| formula | symmetry | system | method | result | lab value |
|---|---|---|---|---|---|
| Ba4Nd4Cd4HF | #82 | - | r²SCAN+rVV10 | crystal density 5.89 g/cm3; D(EF) 0.692 per eV per atom | - |
| CsNi3B3 | Cmcm | - | r2SCAN | crystal density 4.10 g/cm3; formation energy ΔEcp relative to the most competing phases 65 meV atom⁻¹; cohesive energy 4.89 eV/atom; D(EF) 0.19 per eV per atom | - |
| Li2Sn2TeSe2 | #166 | - | r²SCAN+rVV10 | crystal density 5.11 g/cm3; formation energy ΔEcp relative to the most competing phases 59 meV atom⁻¹; cohesive energy 3.33 eV/atom | - |
| AgReO4 | I41/a | - | r2SCAN | crystal density 7.13 g/cm3; formation energy ΔEcp relative to the most competing phases -147 meV atom⁻¹; cohesive energy 5.04 eV/atom | density 6.933 g/cm³ |
| Li2ZnC6As | #187 | - | r2SCAN | crystal density 3.16 g/cm3; cohesive energy 5.47 eV/atom; D(EF) 0.187 per eV per atom | - |
| BiScSnO6 | P2/c | - | r²SCAN+rVV10 | crystal density 7.05 g/cm3; cohesive energy 5.11 eV/atom | - |
| Ca2MgCl6 | C2/m | - | r²SCAN+rVV10 | crystal density 2.30 g/cm3; cohesive energy 4.14 eV/atom | - |
| OsO2 | Pa-3 | - | r2SCAN | crystal density 12.71 g/cm3; formation energy ΔEcp relative to the most competing phases 76 meV atom⁻¹; cohesive energy 5.57 eV/atom; D(EF) 0.43 per eV per atom | OsO2 (P42/mnm): cohesive energy 5.47 eV per atom (heats of formation); OsO2 (tetragonal, P42/mnm): density 11.37 g/cm³ (294 K) |
| Fe3Al3Si2 | #2 | - | r2SCAN | crystal density 5.07 g/cm3; formation energy ΔEcp relative to the most competing phases 33 meV atom⁻¹; cohesive energy 4.51 eV/atom; D(EF) 0.11 per eV per atom | - |
| Zr5C4N | #87 | - | r2SCAN | crystal density 6.68 g/cm3; formation energy ΔEcp relative to the most competing phases -3 meV atom⁻¹; cohesive energy 7.60 eV/atom; D(EF) 0.16 per eV per atom | - |
| Li5W3O11(OH) | P-1 | - | r2SCAN | crystal density 4.60 g/cm3; formation energy ΔEcp relative to the most competing phases 35 meV atom⁻¹; cohesive energy 5.53 eV/atom | - |
| LaNiRu | #74 | - | r2SCAN | crystal density 9.42 g/cm3; formation energy ΔEcp relative to the most competing phases -10 meV atom⁻¹; cohesive energy 5.20 eV/atom; D(EF) 0.69 per eV per atom | - |
| aluminium tantalate (AlTaO4) | #88 | - | r2SCAN | crystal density 7.86 g/cm3; formation energy ΔEcp relative to the most competing phases 58 meV atom⁻¹; cohesive energy 6.97 eV/atom | AlTaO4 (alumotantite, Pbcn): density 7.47 g/cm³ |
| Ca5Cu2Ga2As4S2 | #160 | - | r²SCAN+rVV10 | crystal density 4.26 g/cm3; formation energy ΔEcp relative to the most competing phases 10 meV atom⁻¹; cohesive energy 4.21 eV/atom | - |
| HgZn11Ga2Al2S16Cl4 | P-4 | - | r²SCAN+rVV10 | crystal density 3.87 g/cm3; formation energy ΔEcp relative to the most competing phases 30 meV atom⁻¹; cohesive energy 3.46 eV/atom | - |
| CsNi3Ge3 | P-3m1 | no spin | r²SCAN+rVV10 | crystal density 6.41 g/cm3; cohesive energy 4.16 eV/atom; D(EF) 0.484 per eV per atom | - |
| V2AlB6 | #191 | - | r2SCAN | crystal density 4.46 g/cm3; cohesive energy 6.07 eV/atom; D(EF) 0.268 per eV per atom | - |
| La4As3H3 | #220 | - | r²SCAN+rVV10 | crystal density 6.51 g/cm3; cohesive energy 4.54 eV/atom | - |
| InV3O6 | #12 | - | r²SCAN+rVV10 | crystal density 4.32 g/cm3; formation energy ΔEcp relative to the most competing phases 204 meV atom⁻¹; cohesive energy 5.76 eV/atom; D(EF) 0.25 per eV per atom | - |
| K2Pb2O3 | #199 | - | r2SCAN | crystal density 5.95 g/cm3; formation energy ΔEcp relative to the most competing phases -54 meV atom⁻¹; cohesive energy 3.67 eV/atom | density 5.98 g/cm³ (cubic) |
| CaLaLuHfO6 | #7 | - | r2SCAN | crystal density 7.62 g/cm3; formation energy ΔEcp relative to the most competing phases 11 meV atom⁻¹; cohesive energy 7.09 eV/atom | - |
| ordered Ta5Te2.5Se6.5 | #8 | - | r²SCAN+rVV10 | crystal density 9.32 g/cm3; formation energy ΔEcp relative to the most competing phases 23 meV atom⁻¹; cohesive energy 5.44 eV/atom; D(EF) 0.41 per eV per atom | - |
| SrPtSi | #198 | - | r²SCAN+rVV10 | crystal density 7.56 g/cm3; formation energy ΔEcp relative to the most competing phases -151 meV atom⁻¹; cohesive energy 5.37 eV/atom; D(EF) 0.17 per eV per atom | - |
| Nb2VO3 | #123 | - | r2SCAN | crystal density 6.64 g/cm3; formation energy ΔEcp relative to the most competing phases 39 meV atom⁻¹; cohesive energy 6.54 eV/atom; D(EF) 0.41 per eV per atom | - |
| Zr14N19 | C2/m | - | r2SCAN | crystal density 5.68 g/cm3; formation energy ΔEcp relative to the most competing phases 66 meV atom⁻¹; cohesive energy 6.89 eV/atom | - |
| Pb26CrSe27 | I4/mmm | - | r2SCAN | crystal density 7.99 g/cm3; formation energy ΔEcp relative to the most competing phases 16 meV atom⁻¹; cohesive energy 3.35 eV/atom | - |
| Pd2ZnSi | #4 | - | r2SCAN | crystal density 9.08 g/cm3; formation energy ΔEcp relative to the most competing phases 14 meV atom⁻¹; cohesive energy 4.12 eV/atom; D(EF) 0.30 per eV per atom | - |
| bismuth triselenide (Bi2Se3) | #163 | - | vdW-DF3-opt2 | crystal density 7.19 g/cm3; formation energy ΔEcp relative to the most competing phases 17 meV atom⁻¹ | Bi2Se3 (tetradymite, R-3m): density 7.51 g/cm³ |
| YZr5GeN2Te | #59 | - | r2SCAN | crystal density 7.07 g/cm3; cohesive energy 6.07 eV/atom; D(EF) 0.361 per eV per atom | - |
| gold (Au) | #213 | - | r²SCAN+rVV10 | crystal density 18.42 g/cm3; formation energy ΔEcp relative to the most competing phases 76 meV atom⁻¹; cohesive energy 3.74 eV/atom; D(EF) 0.33 per eV per atom | Au (Fm-3m): density 19.3 g/cm³ (pure); Au (fcc, Fm-3m): cohesive energy 3.81 eV per atom |
| Y2Cr2C3 | #12 | - | r2SCAN | crystal density 5.44 g/cm3; formation energy ΔEcp relative to the most competing phases 27 meV atom⁻¹; cohesive energy 5.76 eV/atom; D(EF) 0.33 per eV per atom | - |
| Cs2InBr5 | #123 | - | r²SCAN+rVV10 | crystal density 4.08 g/cm3; formation energy ΔEcp relative to the most competing phases 34 meV atom⁻¹; cohesive energy 3.01 eV/atom | - |